Computed values

When CsLaS$_{2}$ (P6$_{3}$/mmc, #194) is calculated with DFT-HSE06, the calculated VBM–CBM gap is 3.42 eV.
When Hf$_{3}$TeSe$_{8}$ (R-3m, #166) is calculated with rVV10 (remark: without LO-TO splitting), the maximum zone-center phonon frequency (no LO-TO splitting) is 212 cm⁻¹.